Calculated properties

r²SCAN molecular dynamics predicts that one impact of a neutral 5 eV H atom on Si0.5Ge0.5(100)-p(2×2) (clean, buckled dimers) (incidence: normal, impact parameters: 0.80 Å (first-layer Ge) and 1.81 Å (Ge, 1.5 Å deep), slab temperature: 0 K, depth origin: topmost host atom, positive downward) (remark: one trajectory, not a mean) has a PE gain (t = 0.3 fs) of -0.09 eV, a PE gain (t = 2.3 fs) of -0.29 eV, a PE gain (t = 4.2 fs) of -1.26 eV, a PE gain (t = 6 fs) of -1.82 eV, a PE gain (t = 7.7 fs) of 2.45 eV and a PE gain (t = 8.4 fs) of 0.87 eV.
DFT-r2SCAN predicts that a single interstitial Zn atom in a-Na2Si2O5 (net charge +2, mean of per-cell minimum-energy sites) (remark: this method missed its lab check; a learned potential made the glass) has a dNN of Zn of 1.88 Å.
TASK gives the C_Si defect near the SiO2/4H-SiC interface, polar-face model 3 (1.6 Å from the SiO2/4H-SiC(000-1) interface (C face, interface 2), on the SiC side, site bonded to 4 C) (remark: one site in one model; one charge is only metastable; the same calculation in HSE06 missed its lab check) a +2/+1 CTL referenced to the 4H-SiC VBM of -0.08 eV, a +2/0 CTL referenced to the 4H-SiC VBM of -0.07 eV, a +1/0 CTL referenced to the 4H-SiC VBM of -0.07 eV and a 0/-1 CTL referenced to the 4H-SiC VBM of 3.03 eV.
rev-vdW-DF2 predicts that dissociation of adsorbed SiHCl3 into SiHCl2* and Cl* on Si-terminated NbSi2(10-12) bearing 7.8 CH3 per nm² (slab cell with a surface area of 1.53 nm²) (remark: this method missed its lab check on clean surfaces' barriers; the barrier may be too high, as the path starts above the reactants' lowest state; the surface itself rearranges; the layer rearranges into a higher form than its reference, and a lower one may exist; may include a further rebuilding of the surface; the barrier may be too low, as DFT didn't follow the whole path) has a transition-state energy referenced to the vapor-phase reactant of 2.14 eV.